DFT results

DFT-PBEsol predicts that delta-WC (remark: not checked against measurements) has a S_F, summed over both spins of 12.4 Å⁻², an average carrier speed at the Fermi level of 5.58 ×10⁵ m/s and a g(E_F), electronic density of states per atom at the Fermi level of 0.150 states/(eV atom).
r²SCAN+rVV10 predicts that Ti-site co-substituted SrTiO3 perovskite (1 Y + 1 Nb, 8-f.u. cell) (lowest arrangement found, stress-free, space group P1) (remark: not checked against measurements) has an average Y bond length of 2.178 Å, a shortest Y–ligand distance of 2.159 Å, an effective coordination number (ECoN) of Y of 6, a largest yttrium shift from the ideal position of 0.05 Å and a largest oxygen shift from the ideal position of 0.53 Å.
DFT-r2SCAN gives an O atom (bonded to 2 Ga and 1 Zn; 3.48 Å from the defect) at interstitial H (charge +1; as a hydroxyl; nearest metals Ga at 2.3 Å, Ga at 2.6 Å, In at 2.7 Å, Ga at 2.9 Å and Ga at 3.1 Å) in a-InGaZnO4 at a low density of 4.75 g/cm³ (remark: not checked against measurements; a learned potential made the glass; includes a lasting rearrangement of the glass; without the cell's charged background, about 0.2 eV higher per unit of positive charge; with the core hole its sign may differ) an initial-state O 1s core-level binding energy shift relative to the O average in the defect-free film of 0.54 eV and an initial-state O 1s core-level shift (CLS) from the same atom's binding energy in the pristine structure of 0.31 eV.
ωB97X-D3(BJ) predicts that gaseous WF3Cl3⁺ (doublet, cation of: trichlorotrifluorotungsten) has a smallest tungsten–fluorine internuclear separation (central atom to ligand) of 1.802 Å, a longest W–F distance from the central atom to a ligand of 1.815 Å, a smallest tungsten–chlorine internuclear separation (central atom to ligand) of 2.175 Å, a longest W–Cl distance from the central atom to a ligand of 2.418 Å, a smallest angle between two W–Cl bonds at the same W atom of 65 ° and a largest chlorine–tungsten–chlorine bond angle of 161 °.